Computed values

cubic Li₆CaI₈ (Fm3̄m) by r2SCAN+rVV10 shifted to the HSE06 gap → absorption threshold for vertical transitions at α = 10 μm⁻¹ 5.57 eV, optical absorption coefficient for vertical transitions at a wavelength of 589 nm 0.00 per μm, ideal solar cell efficiency for a 0.5 μm thick absorber with direct absorption only 0.0 %
cubic K2SnCl6 (Fm-3m) by r2SCAN+rVV10 shifted to the HSE06 gap → absorption threshold for vertical transitions at α = 10 μm⁻¹ 5.05 eV, optical absorption coefficient for vertical transitions at a wavelength of 589 nm 0.00 per μm, ideal solar cell efficiency for a 0.5 μm thick absorber with direct absorption only 0.0 %